Computed values

1. magnesium germanium nitride [R3m], -1.6% isotropic strain within the (0001) plane: PBEsol a 3.148 Å, c 16.30 Å, mass per unit volume 4.448 g/cm³, ⟨dNN⟩ 1.864 Å, d_min(Mg–first shell) 1.975 Å, maximum first-shell bond length around magnesium 2.140 Å; vs expt.: unstrained MgGeN2 (Pna21): density = 4.41 g/cm³ (X-ray density, X-ray powder diffraction)